Computed values

Calculations on Cd3Mg2Se3Te2(11-20) surface (R3m, no. 160) (8.8 Å film) with DFT (LDA) yield a calculated energy gap of 1.49 eV.
Calculations on a film, in (100) orientation, of CaCu4Mg2 (about 13 Å thick (on the ordered crystal's own axes)) with DFT-HSE06 yield a calculated energy gap of 0.00 eV.
Calculations on Cu2GeHgSSe3 (Cm, no. 8) with DFT-HSE06 yield a calculated energy gap of 0.63 eV.
Calculations on a (110) slab of cadmium fluoride (CdF2) (P4_2/mnm, no. 136) (18.1 Å film) with HSEsol+SOC yield a calculated energy gap of 4.29 eV. Measurements on bulk CdF2 (Fm-3m) find a band gap of 8.0 eV (approximate).